Simulation summary

Compound  System  Method  Remark  Length of the breaking Rh-C bond in the transition state [Å]  Modulus of the imaginary harmonic frequency of the transition structure on a rigid slab [1/cm]  Bader charge on the adsorbate in the transition state (net) [e]  ZPE correction to the forward barrier [eV]
reaction Rh(EtCp)(cod)* → Rh(cod)* + (EtCp)* on Rh(111) precovered with 7.6 O per nm²  1.57 nm² cell, cod: 1,5-cyclooctadiene  rev-vdW-DF2  the layer has a lower arrangement that the search missed; the layer rearranges into a higher form than its reference, and a lower one may exist; the search may have missed a lower arrangement of the layer; the saddle is mainly another motion than the bond's breaking  2.26  47  0.46  -0.07